Computed values

1. B1 O6 Sb1 Te1 (P31c, #159), wavelength: 1064: crystal optics for second-harmonic generation (r2SCAN+rVV10's bands, shifted to HSE06's gap) walk-off angle along the optimal phase-matching direction at 1064 nm 2.8 °, birefringence (λ = 1064 nm) 0.084, minimum phase-matchable second-harmonic wavelength λ_SH 364 nm